Calculated properties

With RPBE on r2SCAN+rVV10 geometries, we obtain for one Mo atom on free-standing graphene with a divacancy whose 4 rim atoms are replaced by N and O in turn (remark: not checked against measurements; leaving the opening costs more) a through-plane migration barrier across the sheet from the landing site of 0.19 eV.
Calculations on a Zn atom (bonded to 5 O; to 4 O without the defect; 3.62 Å from the defect) at an O vacancy holding two H (charge 0; as two H on metals; the missing O was bonded to 1 In, 2 Ga and 1 Zn; nearest metals Ga at 1.8 Å, Ga at 2.1 Å, In at 2.1 Å, Zn at 2.6 Å and Zn at 3.6 Å) in amorphous In-Ga-Zn oxide (In:Ga:Zn = 1:2:1) with DFT-r2SCAN (remark: such values missed their lab check; a learned potential made the glass; the sign means little, as η is near 1) yield a ⁶⁷Zn NQCC (C_Q) of -22.2 MHz and an electric field gradient asymmetry parameter of 0.95.
With DFT-HSE06, we obtain for an As-for-Al substitution (As_Al) in α-Al2O3 (charge -3, spin 1/2, about C1 symmetry, nucleus: As with 2 O at 1.99 to 2.01 Å, part of the defect and with the most spin) (remark: this charge is never the stable one) an atomic spin population (Voronoi partitioning) of 0.529 electrons, a local s-channel spin population (PAW-sphere projection) of 0.002 electrons, an integrated p spin density inside the atomic PAW sphere of 0.339 electrons and a d-orbital spin population in the atom's PAW sphere of 0.012 electrons.
With DFT-r2SCAN, we obtain for an In substitutional (In_Si) in c-Si (charge state -1) an In off-site displacement Δr of 0.00 Å.
Calculations on W(110) with a top layer of composition W0.75Si0.25 with r2SCAN+rVV10 (remark: the added element's arrangement is assumed) yield a vacuum work function of 4.80 eV.
With DFT-r2SCAN, we obtain for a Sn-for-Zr substitution (Sn_Zr) in monoclinic ZrO2 a Bader charge on Sn for defect charge state q = 0 of 2.59 e and a Bader charge on Sn for defect charge state q = -2 of 1.56 e.
With DD-r2SCAN, we obtain for In on As's site in CuAu-I ordered InGaAs2 (space group P-4m2) (net spin 1 μB at charge +1 and 0 μB at charge 0) (remark: such barriers missed their lab check, and real ones can be far lower) a classical activation energy for electron capture at charge +1, from the CC diagram of 0.05 eV, a Marcus-theory energy barrier to electron capture, initial charge +1 of 0.07 eV and an activation barrier for capture of a hole at charge 0, Marcus model of 0.00 eV.
With RPBE, we obtain for the Σ5 (210)[001] symmetric tilt coincidence-site-lattice boundary in CsCl-type NiAl with S occupying the Ni site (solute coverage of one atom per 0.73 nm²) (remark: not checked against measurements) a solute-induced change in the work of separation per solute atom in the Rice-Wang model, solute staying where cleavage leaves it (negative = embrittling) of -2.45 eV.